First-principles data

## Cd5S2Se3 (100) (space group C2), 9.5 Å film
r2SCAN+rVV10 results
ionisation energy: 5.9 eV

## LaCN2F (space group P21/m), (110) surface, 9.4 Å film
rev-vdW-DF2 results
ionisation energy: 5.5 eV

## Sc2Se2Te (100) (space group Immm), 5.9 Å film
HSEsol results
ionisation energy: 5.1 eV

## Pb5SSe2Te2 (010) (space group Immm), 9.3 Å film
vdW-DF2 results
ionisation energy: 4.8 eV